Computed values

* Pb3Sn2SeSTe3 [C2]: LDA (remark: doubtful: the cell and its end members may not have kept one structure) mixing enthalpy with respect to Imm2 Pb$_3$Sn$_2$Se$_2$Te$_3$ and Imm2 Pb$_3$Sn$_2$S$_2$Te$_3$ 0.483 meV per atom